Computed values

At the rev-vdW-DF2 level, gaseous ZrC20H40O5, the monomer of Zr2(thd)2(OiPr)6 (from the crystal with space group P-1, 1 formula unit per primitive cell, an ordered model of a disordered crystal) shows a dipole moment of 3.84 D.
According to RPBE, H at the Mo(110)/α-Al2O3(0001) coincidence interface with Al-terminated α-Al2O3 (one impurity atom per 0.77 nm², near-coincidence match of 11:4 surface cells, in-plane rotation 7.1°, misfit accommodated by straining Al2O3 2.4% and -3.9%) (remark: the same calculation in r2SCAN missed its lab check; an idealized interface, with no sites tried inside the Al2O3; the cell's two interfaces act on each other across the thin layer) has a Rice-Wang change in the work of separation per solute atom (negative if embrittling) (solute on the Mo fracture surface) of -0.25 eV.
According to PBEsol ΔSCF on r²SCAN+rVV10 geometries, an F atom (in C2F3O2; bonded to C; one of 3 alike) of reacted CF3COOH (split into C2F3O2 (on Hf) and H (on O)) on amorphous HfO2 surface with OH at an areal density of 6.7 nm⁻² (coverage 0.84 × 10¹⁴ cm⁻²) (remark: not checked against measurements; one small patch, and a learned potential made the glass; other products may be lower) has a core-level F 1s binding-energy shift (relative to F bonded to C in gaseous CF3COOH) of -1.46 eV.
According to rev-vdW-DF2//r²SCAN+rVV10, the removal of one surface atom as H2O(g) on initially bare α-quartz SiO2(0001), closed by siloxane bridges, after adsorbing 3.5 HBr per nm² (1.44 nm² cell) (remark: not checked against measurements; a rebuilt layer, which a real surface needn't reach; an upper bound) has a removal energy (at the easiest site found, with any ligands taken from the surface) of 1.38 eV.
According to a mean-field microkinetic model on optB88-vdW//rev-vdW-DF2 (worse than guessing on published processes), a two-step thermal ALD recipe for Ru on Ru(0001) (Ru(η4-C4H6)(PhEt) → H2O) (doses: 10 Pa for 2 s then 100 Pa for 10 s, with 5 s purges, PhEt: ethylbenzene) (remark: this model missed its lab check; the precursor already loosens a ligand as it lands; the model has no sink for the precursor's carbon, so any that stays limits growth; no growth of Ru, with solid C favoured; that may be false, as this functional puts deposition too far uphill) has a net Ru growth per cycle (100 °C) of 0.00 atoms/nm² and a net Ru growth per cycle (200 °C) of 0.00 atoms/nm².
At the PBE0-D3(BJ)//ωB97X-D3(BJ) level, the gas-phase dissociative ionization e⁻ + SiH3(iBu) → SiH3 + iBu⁺ (rearranged) + 2 e⁻ (remark: not checked against measurements) shows a thermochemical threshold energy at 0 K of 9.90 eV.
According to r²SCAN on PBEsol geometries, randomly placed interstitial O atoms in Rh (Fm-3m) (12.0 defects per 100 lattice sites) has a rough share of the projected density of states at the Fermi level (on Rh) of 99 % and a rough share of the projected density of states at the Fermi level (on O) of 1 %.
At the HSE06 on r²SCAN+rVV10 geometries level, the 180-degree domain wall lying in (110) in ferroelectric Pca21 Hf0.75Zr0.25O2 (a twin that exchanges a and b, by the operation (b,a,-c), cations ordered with one Zr in each 12-atom cell) (remark: not checked against measurements) shows a calculated band gap (of a single domain, on the supercell's k-mesh) of 5.8 eV, a calculated band gap (with the walls, on the supercell's k-mesh) of 5.6 eV, a valence band edge relative to a single domain's of 0.18 eV and a conduction band edge relative to a single domain's of -0.05 eV.
At the r²SCAN+rVV10 level, one He atom in amorphous SiBCN with 8% H (modelled as Si28B24N54C8H10) (at one cell's bottleneck, in a ring of 4 Si, 3 B and 7 N atoms, centred 2.01 Å from the nearest atom of the undisturbed glass, closest contact He to N 2.16 Å, at the transition state) (remark: the glass is a bond-switching model) shows a harmonic wavenumber of the guest with the glass held still (highest mode) of 710 cm-1 and a harmonic wavenumber of the guest with the glass held still (2nd highest mode) of 440 cm-1.
According to LAK on r²SCAN geometries, an O atom (bonded to 1 Ga and 2 Zn; to 1 Ga and 3 Zn without the defect; 1.86 Å from the defect) at interstitial H (charge +1; as a hydroxyl; nearest metals Zn at 2.2 Å, Ga at 2.4 Å, Zn at 2.6 Å, Zn at 2.7 Å and In at 2.7 Å) in amorphous InGaZnO4 cooled from the melt at 270 K/ps (remark: such values missed their lab check; a learned potential made the glass) has a quadrupole coupling C_Q of ¹⁷O of -4.88 MHz.
At the scalar-relativistic LDA level, the Cl + Zr system (two neutral atoms in free space) (for the lowest-energy unrestricted determinant found) (remark: unlike r2SCAN's) shows a net number of unpaired spins (0.3 Å apart) of 1, a net number of unpaired spins (1 Å apart) of 1, a net number of unpaired spins (1.3 Å apart) of 1 and a net number of unpaired spins (2 Å apart) of 1.
According to HSE06 on r²SCAN+rVV10 geometries, oxygen-deficient antipolar Pbca HfO2 with cation fractions of 12.5% Gd and 6.25% Ce compensated by vacancies at 3.12% of the oxygen positions (stress-free, Hf26Gd4Ce2O62 SQS supercell, one configuration) (remark: not checked against measurements; the polar phase is strongly distorted) has an energy relative to the polar Pca21 phase of 0.0 meV per formula unit.
At the rev-vdW-DF2 level, the reaction Ta((CH3)3CN)(NH)* → Ta((CH3)3CN)N* + H* on N-terminated ε-TaN(10-11) (remark: this method puts whole depositions too far uphill) shows a reaction energy (each species adsorbed separately) of -0.77 eV.
According to optB88-vdW//rev-vdW-DF2, an adlayer of CHC on Ir(211) (1.09 nm² cell) has a mean formation energy per adsorbate (8.2 per nm², against CH4(g) and H2(g)) of 2.69 eV and a mean formation energy per adsorbate (9.1 per nm², against CH4(g) and H2(g)) of 2.82 eV.
At the DFT-HSE06 level, La on Al's site in alpha-AlF3 (R-3c) (remark: a charge may not be stable) shows a zero phonon line (electron capture at charge +1) of 10.01 eV, a relaxation energy (electron capture at charge +1) of 2.70 eV, a mean phonon energy (electron capture at charge +1) of 69 meV, a lower bound on the Huang Rhys factor (electron capture at charge +1) of 39.3, a classical barrier to nonradiative capture (electron capture at charge +1) of 4.95 eV and an emission peak if radiative (electron capture at charge +1) of 7.31 eV.
According to DFT-r2SCAN, a Si dangling bond (backed by two Si and one Ge, a centre of the Pb family) near the interface of SiO2 on Si0.75Ge0.25(001) strained to Si (0.9 Å into the Si0.75Ge0.25 from interface 1, total charge +1, reaction: Si-H + H on an anion → bare Si + H2) (remark: one path at one site in one model; a lower spin state wasn't relaxed; the same calculation in HSE06 missed its lab check) has an energy of the transition state relative to the neutral dangling bond alone, H2 in the gas and a hole at the valence edge of Si0.75Ge0.25 of 0.66 eV and an energy of the final state relative to the neutral dangling bond alone, H2 in the gas and a hole at the valence edge of Si0.75Ge0.25 of 0.33 eV.
At the binary-encounter-Bethe (BEB) theory on Hartree-Fock orbitals with an ωB97M-V threshold level, gaseous AlMe(OiPr) (name: isopropoxo(methyl)aluminium) (remark: not checked against measurements) shows a peak total electron-impact ionization cross section of 15.5 Å² and an electron energy at the peak of the ionization cross section of 72 eV.
According to PBEsol on r²SCAN geometries, Co on Au's site at the intrinsic stacking fault on (111) in Au (Fm-3m) (remark: not checked against measurements) has a segregation energy (on the site nearest the fault plane, negative if bound) of 0.086 eV and a segregation energy (on the lowest site near the fault, negative if bound) of 0.006 eV.
According to rev-vdW-DF2, Ir lattice-matched in-plane to an Pt(100) substrate (remark: the same calculation in r2SCAN+rVV10 missed its lab check on wetting) has an energy per atom to add monolayer 1 from the unstrained bulk metal (negative if it wets) of 0.70 eV, an energy per atom to add monolayer 2 from the unstrained bulk metal of -0.14 eV, an energy per atom to add monolayer 3 from the unstrained bulk metal of 0.04 eV, a change in surface energy from the first monolayer, against the bulk metal of 1.44 J/m², a binding energy per atom of the first monolayer against free atoms (positive if bound) of 7.01 eV and an energy per atom to bury the first monolayer under the substrate's top layer of -0.58 eV.
According to rev-vdW-DF2, RuO4 on clean NiSi(010) (Pnma setting, b the shortest axis) (coverage 0.89 × 10¹⁴ cm⁻², molecular state) (remark: not checked against measurements; may include a relaxation of the slab itself; partly dissociated, with a bond stretched by over 18%; the thin slab distorts; the surface is metastable, as it has a lower form; at best metastable, as a reacted form is lower in r2SCAN+rVV10) has an adsorption energy (negative if bound) of -6.82 eV.
At the r²SCAN+rVV10 level, the reaction H* → H(g) (desorption of a radical) at a surface Si atom on hydrogen-covered 4H-SiC(0001) (surface cell area 0.98 nm²) shows a length of the Si-H bond before it breaks of 1.49 Å.
According to LAK on r²SCAN geometries, a Zn atom (bonded to 4 O at 1.95 to 2.05 Å) in non-crystalline In-Zn oxide of metal composition In:Zn = 1:5 (sample 2, generated by quenching, no defect introduced) (remark: such values missed their lab check; a learned potential made the glass) has a quadrupole coupling C_Q of ⁶⁷Zn of 22.3 MHz.
According to DFT-HSE06, a substitutional In impurity at the Al site in zinc-blende AlAs (F-43m) has a distance from the In atom to its nearest neighbour, As (charge 0) of 2.58 Å and a displacement of the In atom from the lattice site (charge 0) of 0.04 Å.
At the B2GP-PLYP-D3(BJ)//ωB97X-D3(BJ) level, the gas-phase dissociative ionization e⁻ + InBr3(CO) → InBr3⁺ + CO + 2 e⁻ (remark: not checked against measurements) shows a thermochemical threshold energy at 0 K of 10.47 eV.
According to binary-encounter-Bethe (BEB) theory on Hartree-Fock orbitals with an ωB97M-V threshold, gaseous Zn(OH)(Me-amd) (name: (N,N'-dimethylacetamidinato)(hydroxo)zinc) (remark: not checked against measurements) has an electron-impact ionization rate coefficient (Maxwellian electrons, kT = 2 eV) of 5.4e-16 m³/s, an electron-impact ionization rate coefficient (Maxwellian electrons, kT = 3 eV) of 3.5e-15 m³/s, an electron-impact ionization rate coefficient (Maxwellian electrons, kT = 5 eV) of 2.1e-14 m³/s and an electron-impact ionization rate coefficient (Maxwellian electrons, kT = 10 eV) of 1.1e-13 m³/s.
At the r²SCAN on HSE06 geometries level, a substitutional Al impurity at the Ti site in anatase (TiO2) (charge +1, spin 1, about Cs symmetry, nucleus: Al with 6 O at 1.87 to 2.06 Å, part of the defect, 1.98 Å from the atom with the most spin) (remark: a lower, rearranged state exists; the isotropic part lacks core polarization) shows an isotropic ²⁷Al hyperfine coupling a of -15.4 MHz and an axial ²⁷Al hyperfine coupling b (A∥ = a + 2b) of -0.44 MHz.
At the PBE0-D3(BJ)//ωB97X-D3(BJ) level, gaseous WCl2(OH) (name: dichloro(hydroxo)tungsten) (remark: not checked against measurements) shows a vertical ionization energy of 8.25 eV and a vertical electron affinity of 1.03 eV.
At the B2GP-PLYP-D3(BJ)//ωB97X-D3(BJ) level, the gas-phase dissociative electron attachment e⁻ + ZnH(OSiMe3) → ZnH⁻ + OSiMe3 (remark: not checked against measurements) shows a thermochemical threshold energy at 0 K of 3.97 eV.
According to harmonic transition-state theory on optB88-vdW//rev-vdW-DF2, the surface reaction SiCl2F(a) → SiCl2(a) + F(a) on the Si termination of hexagonal MoSi2(10-11) (remark: the same calculation in rev-vdW-DF2 missed its lab check on barriers) has a log10 of the forward rate constant in s⁻¹ (200 °C) of 11.6, a log10 of the forward rate constant in s⁻¹ (300 °C) of 11.8, a log10 of the forward rate constant in s⁻¹ (400 °C) of 11.9 and a log10 of the backward rate constant in s⁻¹ (300 °C, per site at unit coverages) of 9.4.
According to B2GP-PLYP-D3(BJ)//ωB97X-D3(BJ), the removal of one fluorine atom from an isolated CHFCl molecule to leave CHCl (remark: not checked against measurements; a ground state's spin is unsure) has a bond dissociation energy at 0 K of 4.87 eV.
At the DFT-r2SCAN level, the O atom (of those within 4 Å) whose 1s level changes most at an O vacancy (charge 0) in non-crystalline In–Ga–Zn oxide with [In]:[Ga]:[Zn] = 1:3:2 (remark: such values missed their lab check; a learned potential made the glass) shows a size of the quadrupole coupling C_Q of ¹⁷O (mean over 18 sites) of 4.40 MHz, a size of the quadrupole coupling C_Q of ¹⁷O (lowest of 18 sites) of 1.58 MHz, a size of the quadrupole coupling C_Q of ¹⁷O (highest of 18 sites) of 6.15 MHz, a scatter (1σ) of the size of the quadrupole coupling C_Q of ¹⁷O (over 18 sites) of 1.31 MHz, a size of the quadrupole coupling C_Q of ¹⁷O (mean over the 4 sites where it's bonded to 2 Ga and 1 Zn) of 5.00 MHz and a size of the quadrupole coupling C_Q of ¹⁷O (mean over the 3 sites where it's bonded to 1 Ga and 3 Zn) of 3.38 MHz.
At the DFT-r2SCAN level, an O atom (bonded to 1 In and 2 Ga at 1.82 to 2.10 Å) in non-crystalline In–Ga–Zn oxide with [In]:[Ga]:[Zn] = 2:3:1 (sample 2, generated by quenching, no defect introduced) (remark: such values missed their lab check; a learned potential made the glass) shows a quadrupole coupling C_Q of ¹⁷O of 4.96 MHz and a field-gradient asymmetry η of 0.81.